monoclinic HfO₂, C_O-v_O complex, on O bonded to 4 Hf at 2.20 Å on average and O bonded to 3 Hf at 2.08 Å on average, magnetization 1 μB per cell at charge +1 and 0 μB per cell at charge 0
functional: DD-r2SCAN
remark: one charge is never the lowest (negative U)
offset ΔQ of the potential energy curve minima for charge states +1 and 0: 3.04 amu^½ Å
largest shift in atomic position between the relaxed +1 and 0 charge states: 0.11 angstrom

Si, As_Si-Clᵢ complex, total spin moment of 1 μB in the +1 charge state and 0 μB in the 0 charge state, with a metastable structure in the +1 charge state
functional: HISS
remark: it has rearranged away from the named sites; one charge is never the lowest (negative U)
offset ΔQ of the potential energy curve minima for charge states +1 and 0: 3.06 amu^½ Å
largest shift in atomic position between the relaxed +1 and 0 charge states: 0.30 angstrom